First-principles data

r2SCAN+rVV10 run on unsupported (100) nanosheet comprising 6 cationic layers of orthorhombic Pca21-ZrO2, clean slab at +3% equibiaxial strain, polar axis along [001] (remark: not checked against measurements; it may have no barrier to the lower form; only metastable; the k-mesh can miss a band edge) finished: ionisation energy (face with the higher vacuum level) = 7.33 eV, ionisation energy (face with the lower vacuum level) = 7.18 eV, electron affinity (face with the higher vacuum level) = 3.42 eV, electron affinity (face with the lower vacuum level) = 3.27 eV, calculated band gap (counting any surface states) = 3.91 eV
one-shot HSE06 on r2SCAN+rVV10 orbitals and geometries run on a free-standing (001) film of 6 cation layers cut from polar orthorhombic (Pca21) Hf0.5Zr0.5O2, polar axis c, Hf and Zr in alternate planes, with 2 × (O replaced by NH) on each face per 26 Å² cell, faces named by its polarization as cut (remark: not checked against measurements; the film left that phase as it relaxed, and what it became depends on the search; sensitive to the arrangement of H; the k-mesh can miss a band edge) finished: ionisation energy (polarization's positive face) = 6.06 eV, ionisation energy (polarization's negative face) = 6.06 eV, electron affinity (polarization's positive face) = 1.49 eV, electron affinity (polarization's negative face) = 1.49 eV, calculated band gap (counting any surface states) = 4.57 eV